First-principles data

Formula, Symmetry, System, Method, Remark, Result
hydroxylated α-Al2O3(0001) surface with 15.3 bridging OH groups per nm², -, "band of the skeletal bend at C bonded to O and Ru (mixed with the skeletal bend at C bonded to three C and Ru; skeletal bend at Ru bonded to six C and O; the 3rd highest in wavenumber of 3 such; one mode per cell) at the reacting site after the step Ru(dmbd)(CO)3 → Ru(dmbd)(CO)2* + CO (dmbd = 2,3-dimethylbutadiene), cell area 1.4 nm²", PBEsol, "not checked against measurements; the product may have lower forms; less sure, as it couples to atoms that were held", "infrared intensity I_⊥ (per cell, field perpendicular to the surface plane) 0.0 km/mol"
AlAs, F-43m, "under a constant hydrostatic pressure of 4 GPa, in shear on (111) along [11-2], other stresses relaxed, stress and strain counted from the hydrostatic state", r2SCAN, -, enthalpy change on shearing to 1.4% strain at constant pressure 0.5 meV/atom; enthalpy change on shearing to 3.5% strain at constant pressure 2.9 meV/atom; enthalpy change on shearing to 7% strain at constant pressure 11.0 meV/atom; enthalpy change on shearing to 10.5% strain at constant pressure 23.7 meV/atom; enthalpy change on shearing to 14% strain at constant pressure 40.3 meV/atom; enthalpy change on shearing to 17.5% strain at constant pressure 60.0 meV/atom
bixbyite In2O3, Ia-3, "N on O's site next to N on O's site, charge +2, spin 1, about C2 symmetry, nucleus: In with 6 O at 2.12 to 2.23 Å, 4.83 Å from the atom with the most spin, mean of 2 alike", PBEsol on HSE06 geometries, "the sign means little, as η is near 1", ¹¹⁵In nuclear quadrupole coupling constant -102 MHz
clean GaAs(001)-c(4×4)α surface, -, "reaction PH2C(CH3)3(g) → PHC(CH3)3* + H* (dissociative adsorption; PHC(CH3)3 goes to the Ga atom and H to the As atom) at the two atoms of one dimer (bare Ga and bare As), for the centre dimer of a block in a cell of 1.28 nm²", transition-state theory on HSE06-D3(BJ)//r²SCAN+rVV10, r2SCAN+rVV10 missed its lab check on barriers, "lg(k/s⁻¹), adsorbed state → TS, at 400 °C 1.8; lg(k/s⁻¹), adsorbed state → TS, at 550 °C 3.9; lg(k/s⁻¹), adsorbed state → TS, at 700 °C 5.3"
reaction cyclo[C(CH3)CH2CH2CHCH]* → MeCpH* + H* on Al-terminated D023-ZrAl3(110), -, MeCpH: 1-methylcyclopentadiene, RPBE//rev-vdW-DF2, -, energy barrier for the surface reaction from the adsorbed initial state 1.34 eV
a-InZnO (In:Zn = 5:1), -, "In atom (bonded to 5 O at 2.05 to 2.18 Å), pristine, quenched model 5", LAK on r²SCAN geometries, "such values missed their lab check, which had only other elements; a learned potential made the glass", C_Q(¹¹⁵In) 192 MHz
iridium (Ir), #225, "vacancy-mediated migration of antimony, on the Ir sublattice, in a pair with one Ir vacancy", r2SCAN, -, Bader atomic charge of antimony in the transition-state configuration 0.98 e; magnetic moment of Sb at the transition state 0 μ_B; transition-state relaxation volume 3.1 Å³; d_min(Sb-Ir) at the TS 2.66 angstrom
aluminum nitride (AlN), -, "titanium–hydrogen defect pair (Ti(Al)–H(i)), spin state with total moment 0 μB for defect charge 0 and 1 μB for defect charge -1", DD-r²SCAN, -, "ΔQ (0/-1) 0.89 amu^½ Å; largest atom displacement on changing charge state, 0/-1 0.09 angstrom"
reaction 2 [Al(CH3)2Cl]2(g) + NiCl2(g) → NiAl(s) + 3 Al(CH3)Cl2(g) + 5 CH3(g), -, -, CCSD(T) with measured sublimation enthalpies and rev-vdW-DF2's formation energy of the solid, -, "change in enthalpy on reaction, ΔH, at 298 K 6.67 eV"
gallium(III) nitride (GaN), -, "beryllium–vacancy defect pair (Be(Ga)–Vac(Ga)), charge -1, spin 3/2, about C1 symmetry, nucleus: Be with 4 N at 1.76 to 1.82 Å, part of the defect, 1.76 Å from the atom with the most spin", PBEsol on HSE06 geometries, -, A_iso(⁹Be) 1.23 MHz; dipolar hyperfine coupling constant T of ⁹Be (A∥ = a_iso + 2T) -0.34 MHz; ⁹Be nuclear quadrupolar coupling constant C_Q -0.17 MHz; atomic spin population (Voronoi partitioning) -0.001 electrons
hydroxyl-covered (0001) face of hexagonal La2O3 with an areal density of 10.0 OH nm⁻², -, "reaction OH* + MeOH → OMe* + H2O (surface group's replacement), 1.20 nm² surface cell", r²SCAN+rVV10, not checked against measurements; a higher saddle may lie on the way; the barrier may be largely the molecule's release from another site; the saddle covers only part of the step, "activation energy from the adsorbed state 0.65 eV; ΔE_TS with reactants at infinite separation as reference -0.43 eV; activation energy of the reverse reaction starting from the adsorbed products 0.10 eV; overall activation energy, largest rise from any state to a later one, with desorption included 0.99 eV"
pristine Ru(0001), -, "band of the skeletal bend at C bonded to two C, O and Ru (mixed with the rock of CH3 bonded to C; the 2nd highest in wavenumber of 4 such; one mode per cell) at the reacting site after the step Cu(acac)2 → Cu(acac)* + acac*, cell area 1.0 nm²", r²SCAN+rVV10, not checked against measurements; the product may have lower forms, "infrared intensity I_⊥ (per cell, field perpendicular to the surface plane) 1.8 km/mol"
"In-Ga-Zn oxide (amorphous, 2:3:1 metal atomic ratio)", -, "O atom (bonded to 2 In, 1 Ga and 1 Zn at 1.98 to 2.21 Å), pristine, quenched model 8", r²SCAN with semicore states, such values missed their lab check; a learned potential made the glass, ¹⁷O QCC (C_Q) -2.69 MHz
Ga2O3 in the amorphous phase, -, "O atom (neighbours Ga at 1.82 Å (which has 4 O), Ga at 1.86 Å (4 O), Ga at 1.95 Å (6 O); 3.97 Å from the defect) at interstitial H (charge -1; as H on metal; nearest metals Ga at 1.5 Å, Ga at 2.5 Å, Ga at 2.8 Å, Ga at 3.2 Å and Ga at 3.4 Å)", r2SCAN, "not checked against measurements; a learned potential made the glass; usually not the lowest form at this charge; without the cell's charged background, about 0.2 eV higher per unit of positive charge; with the core hole its sign may differ", "ΔE_B(O 1s, initial state) with respect to the pristine-film O average -0.57 eV; defect-induced initial-state shift in the O 1s binding energy of the same atom -0.80 eV"
niobium monocarbide (NbC), #225, "vacancy-mediated migration of chromium, on the Nb sublattice, in a pair with one Nb vacancy", RPBE on r²SCAN geometries, the same calculation in r2SCAN missed its lab check; the ideal crystal is unstable in this method, extrinsic diffusion activation energy (fixed vacancy concentration) 4.23 eV
the gas-phase protolysis Pt(MeCp)(CH3)2(NH2) + NH3 → Pt(MeCp)(CH3)(NH2)2 + CH4, -, -, transition-state theory with Eckart tunneling on ωB97M-V//ωB97X-D3(BJ), this method missed its lab check on rates, log₁₀ of the second-order rate constant (cm³ molecule⁻¹ s⁻¹) in the infinite-pressure limit at 100 °C -39.1; log₁₀ of the second-order rate constant (cm³ molecule⁻¹ s⁻¹) in the infinite-pressure limit at 200 °C -33.9; log₁₀ of the second-order rate constant (cm³ molecule⁻¹ s⁻¹) in the infinite-pressure limit at 300 °C -30.4; log₁₀ of the second-order rate constant (cm³ molecule⁻¹ s⁻¹) in the infinite-pressure limit at 400 °C -27.9